Computed values

Within HSE06 on r2SCAN+rVV10 geometries, orthorhombic antipolar HfO2 (space group No. 61, Pbca) containing strontium on 6.25% and tungsten on 6.25% of its cation sites (fully relaxed Hf28Sr2W2O64 supercell, one special quasi-random structure) (remark: not checked against measurements) is found to have a highest occupied energy level vs. that of the polar Pca2_1 polymorph, aligned on the anions of 0.08 eV and an E_CBM − E_CBM(polar Pca21 phase), aligned at the anions of -0.14 eV. HfO2, tetragonal, S.G. P42/nmc, cation sites 6.25% Sr and 12.5% Nb (fully relaxed Hf26Nb4Sr2O64 supercell, one special quasi-random structure) was studied in HSE06 on r2SCAN+rVV10 geometries (remark: not checked against measurements; the tetragonal cell is distorted, and is tetragonal only on average), where its highest occupied energy level vs. that of the polar Pca2_1 polymorph, aligned on the anions equals -0.02 eV and its E_CBM − E_CBM(polar Pca21 phase), aligned at the anions equals 0.23 eV. Within HSE06 on r2SCAN+rVV10 geometries, P42/nmc tetragonal Hf0.25Zr0.75O2 containing 6.25% titanium on the metal sites (fully relaxed Zr23Hf7Ti2O64 supercell, one special quasi-random structure) (remark: not checked against measurements) is found to have a highest occupied energy level vs. that of the polar Pca2_1 polymorph, aligned on the anions of -0.13 eV and an E_CBM − E_CBM(polar Pca21 phase), aligned at the anions of 0.31 eV. P21/c HfO2 co-doped with 12.5% Y and 6.25% Ti on the cation sublattice, charge-compensated by vacancies on 3.12% of O sites (fully relaxed Hf26Y4Ti2O62 supercell, one special quasi-random structure) was studied in HSE06 on r2SCAN+rVV10 geometries (remark: not checked against measurements; the polar phase is strongly distorted), where its highest occupied energy level vs. that of the polar Pca2_1 polymorph, aligned on the anions equals 0.02 eV and its E_CBM − E_CBM(polar Pca21 phase), aligned at the anions equals -0.03 eV. nitrogen- and fluorine-codoped monoclinic Hf0.5Zr0.5O2, space group P21/c, with N on 1.56% and F on 1.56% of anion sites (fully relaxed Hf16Zr16O62NF supercell, one special quasi-random structure) was studied in HSE06 on r2SCAN+rVV10 geometries (remark: not checked against measurements), where its highest occupied energy level vs. that of the polar Pca2_1 polymorph, aligned on the anions equals 0.00 eV and its E_CBM − E_CBM(polar Pca21 phase), aligned at the anions equals -0.27 eV. Al,V:HfO2, orthorhombic Pbcn, 3.12% Al + 3.12% V on cation sites (fully relaxed Hf30AlVO64 supercell, one special quasi-random structure) was studied in HSE06 on r2SCAN+rVV10 geometries (remark: not checked against measurements), where its highest occupied energy level vs. that of the polar Pca2_1 polymorph, aligned on the anions equals -0.30 eV and its E_CBM − E_CBM(polar Pca21 phase), aligned at the anions equals 0.15 eV. tetragonal (P42/nmc) ZrO2 with Ga on 3.12% of the cation sites and V on 3.12% of the cation sites (stress-free, one quasi-random Zr30GaVO64 cell) was studied in HSE06 on r2SCAN+rVV10 geometries (remark: not checked against measurements), where its highest occupied energy level vs. that of the polar Pca2_1 polymorph, aligned on the anions equals -0.17 eV and its E_CBM − E_CBM(polar Pca21 phase), aligned at the anions equals 0.56 eV. Within HSE06 on r2SCAN+rVV10 geometries, ZrO2, tetragonal, S.G. P42/nmc, cation sites 6.25% Sr and 6.25% W (fully relaxed Zr28Sr2W2O64 supercell, one special quasi-random structure) (remark: not checked against measurements) is found to have a highest occupied energy level vs. that of the polar Pca2_1 polymorph, aligned on the anions of -0.10 eV and an E_CBM − E_CBM(polar Pca21 phase), aligned at the anions of 0.07 eV.